Computed values

1. spinel Mg2GeO4: r²SCAN ΔHf -2.58 eV/atom
2. Hf [Amm2]: r²SCAN ΔHf 0.10 eV/atom